r2SCAN predicts that the (100) face of BeZn2SSe2 (space group Imm2, No. 44) (t_film = 3.8 Å) has an ionization potential (IP) of 6.05 eV. HSE06 predicts that the (100) face of GaAl2As3 (space group Cmc21, No. 36) (t_film = 12.0 Å) has an ionization potential (IP) of 5.72 eV.